First-principles data

DD-PBE0 on HSE06 geometries gives the aluminum–aluminum complex (Al_Si–Al_Si) in diamond cubic Si (charge -1, spin 1/2, about D3d symmetry, nucleus: Si with 3 Si at 2.34 to 2.35 Å and 1 Al at 2.40 Å, 2.4 Å from the atom with the most spin, mean of 6 alike) (remark: the isotropic part lacks core polarization) an isotropic ²⁹Si hyperfine parameter A_iso of -7.54 MHz and a b(²⁹Si) (A∥ = a + 2b) of -2.84 MHz. r2SCAN on HSE06 geometries predicts that the fluorine–vacancy complex (F_C–V_Si) in 4H-SiC (P63mc) (4H polytype, charge +1, spin 1, on the hexagonal site of Si and the quasi-cubic site of C, about Cs symmetry, nucleus: Si with 4 C at 1.83 to 1.90 Å, 1.83 Å from the atom with the most spin, mean of 2 alike, the higher in isotropic coupling's size of 2 such) (remark: the isotropic part lacks core polarization) has an isotropic ²⁹Si hyperfine parameter A_iso of 10.9 MHz and a b(²⁹Si) (A∥ = a + 2b) of -0.45 MHz.